Computed values

Pb4HgS2Se3 (No. 160)
functional: DFT-HSE06
formation energy: -0.4 eV/atom